{"compound": "A15 Nb3Ir", "method": "SCAN+rVV10", "DOS near EF (about ±0.4 eV) [states/eV per atom]": 0.648}
{"compound": "SrRu2Ge2", "space_group": "I4/mmm, no. 139", "method": "HISS", "DOS near EF (about ±0.4 eV) [states/eV per atom]": 0.161}
{"compound": "Si3As4", "space_group": "Fd-3m, no. 227", "method": "OFR2", "DOS near EF (about ±0.4 eV) [states/eV per atom]": 0.421}
{"compound": "InGa2PSb2", "space_group": "Cm, no. 8", "method": "PBEsol", "DOS near EF (about ±0.4 eV) [states/eV per atom]": 0.107}
{"compound": "Nb5Cr", "space_group": "Cmmm, no. 65", "method": "PBEsol", "DOS near EF (about ±0.4 eV) [states/eV per atom]": 1.247, "shear modulus (VRH average) [GPa]": 33.06, "E_Hill [GPa]": 93.73, "max. Γ phonon freq. (computed cell) [1/cm]": 247.3, "ν (Hill average)": 0.417, "polycrystalline P-wave velocity [km/s]": 5.191}
{"compound": "V2Al3Zn3", "space_group": "C222, no. 21", "method": "PBEsol+SOC", "DOS near EF (about ±0.4 eV) [states/eV per atom]": 0.769, "maximum local spin moment [μB]": 0.582, "largest absolute orbital contribution to an atom's magnetic moment [μB]": 0.008}
{"compound": "Ti3TaC2", "space_group": "R-3m", "method": "HSE06", "DOS near EF (about ±0.4 eV) [states/eV per atom]": 0.519}
{"compound": "CrWPt8Pd2", "space_group": "Fmmm, no. 69", "method": "r2SCAN", "DOS near EF (about ±0.4 eV) [states/eV per atom]": 1.025, "spin polarization near EF [%]": 13.79, "max. Γ phonon freq. (computed cell) [1/cm]": 216.9, "maximum local spin moment [μB]": 2.903, "formation energy referenced to the Pmmm phases of WPt4Pd and CrPt4Pd [meV/atom]": 0.225}
{"compound": "WMo2O8", "space_group": "P-3m1", "system": "-3% biaxial strain in the (0001) plane", "method": "r²SCAN+rVV10", "DOS near EF (about ±0.4 eV) [states/eV per atom]": 0.246, "strain energy per atom [meV/atom]": 12.69, "mean biaxial stress (tension positive) [GPa]": -4.443}
{"compound": "HfMoGe", "space_group": "Pnma", "system": "+1% biaxial strain in the (010) plane", "method": "rev-vdW-DF2", "DOS near EF (about ±0.4 eV) [states/eV per atom]": 0.481}
{"compound": "K2AgF5", "space_group": "P4/mmm, no. 123", "method": "r2SCAN", "DOS near EF (about ±0.4 eV) [states/eV per atom]": 0.424, "max. Γ phonon freq. (computed cell) [1/cm]": 525.4}
{"compound": "VNi5", "space_group": "Cmmm, no. 65", "method": "r2SCAN", "remark": "doubtful: the cells may be in different spin or electronic states, so their differences needn't come from the stated change", "DOS near EF (about ±0.4 eV) [states/eV per atom]": 1.085, "max. Γ phonon freq. (computed cell) [1/cm]": 300.4}
{"compound": "BaSr3Ga4Si4", "space_group": "P-6m2", "method": "r2SCAN", "DOS near EF (about ±0.4 eV) [states/eV per atom]": 0.357, "max. Γ phonon freq. (computed cell) [1/cm]": 364.4, "formation energy referenced to the P-6m2 phases of SrGaSi and BaGaSi [meV/atom]": 7.958}
{"compound": "Ge4S7Te", "space_group": "Pm, no. 6", "method": "r2SCAN", "DOS near EF (about ±0.4 eV) [states/eV per atom]": 0.154}
{"compound": "AlRu", "space_group": "P21/m, no. 11", "system": "on the lattice of AlCu", "method": "LDA", "remark": "doubtful: a control may not isolate what it is meant to, or may not be quite as described", "DOS near EF (about ±0.4 eV) [states/eV per atom]": 0.727}
{"compound": "AgAlTeSe", "space_group": "Pm", "method": "PBEsol+D3(BJ)", "DOS near EF (about ±0.4 eV) [states/eV per atom]": 0.087}